Calculated properties

Compound; Symmetry; System; experimental value; Theory; Remark; Specific surface energy [J m⁻²]
(001) ordered W0.6Mo0.4 surface; C2/m; 5.0 Å thick; -; DFT (PBEsol); -; 3.68
(11-20) ZnSiN2 surface; R3m; 7.7 Å thick; -; PW91; doubtful: it includes the strain energy of another functional's geometry; 1.23
(100) Cs2PdI6 surface; I4/mmm; 9.2 Å thick; -; DFT (PBE); -; 0.08
Ga2AlAs3; Cmc21; (010) surface, 10.4 Å film; -; r2SCAN meta-GGA; -; 0.62
(10-10) ε-TaN surface; P-62m; 15.1 Å thick; -; DFT (PBE); -; 3.29
Co2NiSi6; Immm; (100) surface, 5.6 Å film; -; PET-MAD-S 1.6 (machine-learned potential); -; 1.80
(11-20) LiInAsCl surface; R3m; 4.2 Å thick; -; MACE-MPA-0 (machine-learned potential); -; 0.37
(110) L10 PdHg surface; -; 8.5 Å thick; -; PET-OMAD-S (machine-learned potential); -; 0.98
(100) MoGeSi surface; Pmn2_1; 8.4 Å thick; -; MACE-MPA-0 (machine-learned potential); -; 2.09
(11-20) WC-type MoP surface; -; 4.8 Å thick; -; RPBE; doubtful: it includes the strain energy of another functional's geometry; 2.05
EuO; Fm-3m; (110) surface, 7.0 Å film; -; r2SCAN meta-GGA; doubtful: it includes the strain energy of another functional's geometry; 1.10
(11-20) La2SSe2 surface; P-6m2; 9.3 Å thick; -; DFT (PBEsol); doubtful: it includes the strain energy of another functional's geometry; 0.53
brookite TiO2; Pbca; (010) surface, 13.9 Å film; TiO2 (brookite, Pbca): mean surface energy 1 J/m² (calorimetry); DFT-LDA; -; 1.35
(100) MgCoO2 surface; Pmn2_1; 9.8 Å thick; -; DFT (PBE); not the ground state; 0.91
(010) HfZrTiN3 surface; Imm2; 6.7 Å thick; -; DFT (PBE); -; 1.34
(0001) hcp Pd surface; -; 4.6 Å thick; Pd (fcc, Fm-3m): mean surface energy 2.1 J/m²; DFT (PBEsol); -; 1.59
(101) CoNiSi4 surface; P4/mmm; 9.3 Å thick; -; DFT (PBE); -; 1.27
(001) PtPdGeSi surface; P2_1/m; 6.1 Å thick; -; DFT (PBEsol); -; 1.22
(100) Au2Cu2InSn surface; I4mm; 4.0 Å thick; -; DFT (PBEsol); -; 1.01
(11-20) hexagonal CdTe surface; -; 7.0 Å thick; -; PBEsol+D3(BJ); -; 0.48
(100) Ru5Rh2 surface; C2/m; 4.4 Å thick; -; DFT (PBEsol); -; 3.03
rock-salt AgCl; Fm-3m; (001) surface, 16.8 Å film; -; r2SCAN meta-GGA; doubtful: it includes the strain energy of another functional's geometry; 0.25
(010) cementite-type Pd3P surface; -; 7.4 Å thick; -; PW91; doubtful: it includes the strain energy of another functional's geometry; 1.12
(100) tetragonal GeAs surface; -; 9.3 Å thick; -; WC; doubtful: it includes the strain energy of another functional's geometry; 0.71